crystal & space group & case & functional & mean distance to the nearest neighbour [Å] & distance between the film's outermost nuclei [Å] & shortest distance between two atoms [Å] \\
\hline
Mg5MnPt6 & Immm & (001) surface, 6.2 Å film & DFT (r2SCAN) & 2.668 & 4.509 & 2.602 \\
Cu$_2$Mg$_3$Rh(110) slab & P4/mmm & film thickness 6.6 Å & DFT (r2SCAN) & 2.633 & 4.580 & 2.576 \\